{"formula": "NbTa2Si3C6", "sg": "No. 156", "xc": "DFT (r2SCAN)", "D(E) averaged from about 0.4 eV below to about 0.4 eV above E_F [states/eV per atom]": 0.193}
{"formula": "Zr5BN4", "sg": "No. 87", "case": "Ti replacing Zr (Ti_{Zr}) (next to 1 B and 5 N), 1 in 15", "xc": "DFT (r2SCAN)", "D(E) averaged from about 0.4 eV below to about 0.4 eV above E_F [states/eV per atom]": 0.279}
{"formula": "Y2Sn3Sb (yttrium tin antimonide)", "sg": "No. 141", "xc": "DFT (LDA)", "D(E) averaged from about 0.4 eV below to about 0.4 eV above E_F [states/eV per atom]": 0.379}
{"formula": "MoN (molybdenum mononitride)", "sg": "No. 194", "case": "O replacing N (O_{N}), 25% O", "xc": "DFT (LDA)", "D(E) averaged from about 0.4 eV below to about 0.4 eV above E_F [states/eV per atom]": 0.597}
{"formula": "SrCaPt8B2 (strontium calcium platinum boride)", "sg": "No. 191", "case": "C replacing B (C_{B}), 25% C", "xc": "hybrid DFT (HSE06)", "D(E) averaged from about 0.4 eV below to about 0.4 eV above E_F [states/eV per atom]": 0.342}
{"formula": "Zr6RhSb2", "sg": "P31m", "case": "neutral Rh interstitial, 27-atom cell", "xc": "r²SCAN+SOC", "D(E) averaged from about 0.4 eV below to about 0.4 eV above E_F [states/eV per atom]": 0.703}
{"formula": "LaAu2Ge2 (lanthanum gold germanide)", "sg": "No. 139", "case": "neutral La vacancy (V_{La}), 25-atom cell", "xc": "hybrid DFT (HSE06)", "D(E) averaged from about 0.4 eV below to about 0.4 eV above E_F [states/eV per atom]": 0.269}
{"formula": "Sn3Ti2SSe9", "sg": "No. 8", "xc": "HSE06+D3(BJ)", "D(E) averaged from about 0.4 eV below to about 0.4 eV above E_F [states/eV per atom]": 0.208}
{"formula": "TiMoC2 (titanium molybdenum carbide)", "sg": "No. 160", "xc": "DFT (r2SCAN)", "D(E) averaged from about 0.4 eV below to about 0.4 eV above E_F [states/eV per atom]": 0.083}
{"formula": "Sc-Fe-Al compound ScFeAl5", "sg": "No. 123", "xc": "optB88-vdW", "D(E) averaged from about 0.4 eV below to about 0.4 eV above E_F [states/eV per atom]": 0.436}
{"formula": "Mg-Zr-Pd compound MgZrPd", "sg": "No. 157", "case": "neutral Pd vacancy (V_{Pd}) (6-fold site), 27-atom cell", "xc": "DFT (PBEsol)", "D(E) averaged from about 0.4 eV below to about 0.4 eV above E_F [states/eV per atom]": 0.872}
{"formula": "HfTa3N6", "sg": "P21/m", "case": "S substituting for N (site 6 of 6), 1 in 24", "xc": "TASK", "D(E) averaged from about 0.4 eV below to about 0.4 eV above E_F [states/eV per atom]": 0.210}
{"formula": "Hf4N5 (hafnium nitride)", "sg": "No. 87", "case": "C replacing N (C_{N}) (4-fold site), 1 in 20", "xc": "hybrid DFT (HSE06)", "D(E) averaged from about 0.4 eV below to about 0.4 eV above E_F [states/eV per atom]": 0.144}
{"formula": "NbSn2PtSe8 (niobium tin platinum selenide)", "sg": "No. 10", "xc": "DFT (LDA)", "D(E) averaged from about 0.4 eV below to about 0.4 eV above E_F [states/eV per atom]": 0.368}
{"formula": "Ba-Ca-Zn compound BaCa4Zn", "sg": "No. 123", "xc": "SOGGA", "D(E) averaged from about 0.4 eV below to about 0.4 eV above E_F [states/eV per atom]": 1.175}
{"formula": "Hf-Rh-Ga compound HfRh2Ga", "sg": "No. 139", "xc": "BEEF-vdW", "D(E) averaged from about 0.4 eV below to about 0.4 eV above E_F [states/eV per atom]": 0.307}
{"formula": "Cu2SrAsSb", "sg": "No. 129", "case": "Bi replacing Sb (Bi_{Sb}), 1 in 8", "xc": "vdW-DF-C09", "D(E) averaged from about 0.4 eV below to about 0.4 eV above E_F [states/eV per atom]": 0.349}
{"formula": "InSnSb (indium tin antimonide)", "sg": "No. 156", "case": "Ga replacing Sn (Ga_{Sn}), 25% Ga", "xc": "r²SCAN-L", "D(E) averaged from about 0.4 eV below to about 0.4 eV above E_F [states/eV per atom]": 0.377}
{"formula": "Sr-Pd-Al compound Sr2PdAl", "sg": "No. 160", "xc": "r²SCAN+rVV10", "D(E) averaged from about 0.4 eV below to about 0.4 eV above E_F [states/eV per atom]": 0.840}
{"formula": "ZrTiIr2Co2Zn2", "sg": "P-4m2", "case": "Ta substituting for Ti, 1 in 4", "xc": "DFT (r2SCAN)", "remark": "doubtful: the average over energy may be far from the value at the Fermi level itself, and can even change the other way", "D(E) averaged from about 0.4 eV below to about 0.4 eV above E_F [states/eV per atom]": 0.437}
{"formula": "PtPS", "sg": "No. 198", "case": "Cl replacing S (Cl_{S}), 1 in 16", "xc": "DFT (PBEsol)", "D(E) averaged from about 0.4 eV below to about 0.4 eV above E_F [states/eV per atom]": 0.441}
{"formula": "Sr-Pt-Sn compound Sr5Pt2Sn", "sg": "No. 140", "xc": "r²SCAN+SOC", "D(E) averaged from about 0.4 eV below to about 0.4 eV above E_F [states/eV per atom]": 0.547}
{"formula": "Ru-Fe-Al compound Ru2FeAl", "sg": "No. 166", "xc": "DFT (PBEsol)", "D(E) averaged from about 0.4 eV below to about 0.4 eV above E_F [states/eV per atom]": 0.705, "maximum atom-resolved spin moment [Bohr magnetons]": 2.741}
{"formula": "α-molybdenum diboride", "sg": "No. 191", "xc": "DFT (LDA)", "D(E) averaged from about 0.4 eV below to about 0.4 eV above E_F [states/eV per atom]": 0.486}
{"formula": "Sr2Zn5Sn3", "sg": "Cmm2", "case": "Ba substituting for Sr (next to 4 Sn and 12 Zn), 1 in 6", "xc": "HISS", "D(E) averaged from about 0.4 eV below to about 0.4 eV above E_F [states/eV per atom]": 0.221}
{"formula": "In-Al compound InAl8", "sg": "No. 139", "case": "neutral In on the Al site (In_{Al}) (next to 11 Al and 1 In), 27-atom cell", "xc": "vdW-DF2", "remark": "doubtful", "D(E) averaged from about 0.4 eV below to about 0.4 eV above E_F [states/eV per atom]": 0.449}
{"formula": "Ni8Zn3Hg3Ge2 (nickel zinc mercury germanide)", "sg": "No. 38", "xc": "DFT (LDA)", "D(E) averaged from about 0.4 eV below to about 0.4 eV above E_F [states/eV per atom]": 0.577}
{"formula": "La-Y-Sc compound LaYSc6", "sg": "No. 187", "case": "Zr replacing Sc (Zr_{Sc}) (site 2 of 2), 16.7% Zr", "xc": "r²SCAN+rVV10", "D(E) averaged from about 0.4 eV below to about 0.4 eV above E_F [states/eV per atom]": 1.504}
{"formula": "La3TiSb5 (lanthanum titanium antimonide)", "sg": "No. 193", "case": "Mg replacing Ti (Mg_{Ti}), 1 in 4", "xc": "r²SCAN+rVV10", "D(E) averaged from about 0.4 eV below to about 0.4 eV above E_F [states/eV per atom]": 0.343}
{"formula": "Ca2Pd2Cu", "sg": "C2/m", "case": "Ni substituting for Pd, 1 in 12", "xc": "hybrid DFT (HSE06)", "D(E) averaged from about 0.4 eV below to about 0.4 eV above E_F [states/eV per atom]": 0.283}
{"formula": "Cr4AgZnS8 (chromium silver zinc sulfide)", "sg": "No. 216", "xc": "DFT (PBEsol)", "D(E) averaged from about 0.4 eV below to about 0.4 eV above E_F [states/eV per atom]": 0.360, "spin polarisation in the vicinity of the Fermi level [%]": 87.92, "G_Hill [GPa]": 29.79, "Young's modulus E in the Hill approximation [GPa]": 81.13, "c11 [GPa]": 130.0, "c12 [GPa]": 81.51}
{"formula": "SnGe2 (tin germanide)", "sg": "No. 8", "case": "Sb replacing Ge (Sb_{Ge}) (site 6 of 8), 1 in 24", "xc": "rMS-RPBEl", "D(E) averaged from about 0.4 eV below to about 0.4 eV above E_F [states/eV per atom]": 0.189}